According to HSE06, ZrVGe [P4/nmm] has a DOS near EF (about ±0.4 eV) of 0.340 states/eV per atom and a highest Γ-point phonon frequency of the simulation cell of 319.8 cm^-1.

According to PET-OMat-S (machine-learned potential), antifluorite Ca2Si (remark: without LO-TO splitting) has a highest phonon wavenumber at q = 0 (without LO–TO splitting) of 212 cm^-1.

According to DD-RSH-CAM, HgPb2Cl4 [C2/m] (with the lattice vectors of HgPb2Br4) has a calculated minimum direct band gap of 3.736 eV.

At the r2SCAN level, Mg2HgZn3S6 [P3m1] shows a ΔHf of -1.07 eV/atom.

At the rev-vdW-DF2 level, Ta5W [P-3m1] (external pressure of 8 GPa) shows a DOS near EF (about ±0.2 eV) of 1.094 states/eV per atom.

At the HSE06 level, HfTa2WO10 [P4mm] (+5.4% [110]/[001] shear strain) shows a calculated minimum direct band gap of 3.433 eV, an elastic strain energy of 3.183 meV/atom and a shear stress σs of 1.376 GPa.

According to r2SCAN, CuCd2InSe4 [Cm] (+1% equibiaxial strain in (010)) has a lowest Γ-point phonon frequency excluding acoustic modes (imaginary reported as negative) of 37.58 cm^-1.

According to HSE06, Cd5Zn [P-6m2] has a ΔHf of 0.02 eV/atom.

At the HSE06 level, SnSiO4 [Pmn2_1] shows a calculated minimum direct band gap of 3.997 eV.

According to MACE-MPA-0 (machine-learned potential), AcHgO6I [P312] has a bulk modulus B0 of 98 GPa.

At the PBEsol level, Pt2NiAl3 [R3m] (+1% (11-20) biaxial strain, out-of-plane dimension fixed) shows a calculated band gap Eg of 0.00 eV.

At the PBE0 level, ScGa2AlN4 [P-42m] (-0.8% biaxial strain in the (100) plane) shows a calculated minimum direct band gap of 4.849 eV.